{"formula": "Ga2Al2PSb3", "sg": "Cm", "xc": "r2SCAN", "lowest ω_opt(Γ) (< 0 if imaginary) [1/cm]": 52.32}